DFT results

[DFT-LDA] Pca2₁ HfO2 with 6.25% Si on the cation sites, (111) film with εxx = εyy = -1% in the film plane, one quasirandom Hf30Si2O64 supercell, monodomain, index 1 for the long axis, index 3 for the polarization direction relative to fluorite (remark: not checked against measurements): elastic stiffness C44 = 88 GPa, elastic stiffness C55 = 74 GPa, elastic stiffness C66 = 112 GPa